First-principles data

The etch step HBr(g) → Br (on 2 Zn) + H (on 1 O), with the surface's O-Zn formed, and F-Zn and O-Zn parted (HBr splitting its H-Br bond, starting over Zn and O) on fluorinated wurtzite ZnO (10-10) surface carrying 11.9 F atoms per nm² (lateral cell size: 1.34 nm²) was studied in r²SCAN+rVV10 (remark: not checked against measurements; other bonds change too; the surface is metastable, as it has a lower form), where its energy of the same dissociation (from the separated reactants to its lowest product found, which may be bonded otherwise than in the equation) equals -1.73 eV.
The etch step Cl2(g) → 2 Cl (each on 1 Ir) (Cl2 breaking its Cl-Cl bond) on (110)-oriented IrO2 with a clean surface (in-plane supercell area: 1.20 nm2) was studied in r²SCAN+rVV10 (remark: not checked against measurements; a structure isn't fully relaxed), where its energy of the same dissociation (from the separated reactants to its lowest product found, which may be bonded otherwise than in the equation) equals -4.34 eV.